crystal; case; theory; remark; log10 of the net rate per site in s⁻¹, ignoring competing reactions (250 °C); log10 of the net rate per site in s⁻¹, ignoring competing reactions (400 °C); log10 of the net rate per site in s⁻¹, ignoring competing reactions (550 °C)
non-crystalline SiO2 with 4.1 surface OH groups per square nanometer; "reaction O-H* + MoOF4 → O-MoOF3* + HF at a full inhibitor layer of acetic acid (bound by AcOH + OH* → C2H3O2* + H2O; 3.4 per nm²), surface cell area 1.45 nm², p = 10 Pa"; transition-state theory on ωB97M-V//r²SCAN+rVV10; "not checked against measurements; one patch of a glass that a learned potential made; the slab has a lower form; with estimated vibrations"; -8.3; -6.6; -5.5